Calculated properties

r2SCAN gives monoclinic Ni4LiCu (P2/m) a ρ of 7.832 g/cc, an avg. NN distance rNN of 2.429 Å, an average distance from Cu to its 12 nearest neighbors of 2.483 Å and an average distance from Li to its 12 nearest neighbors of 2.501 Å.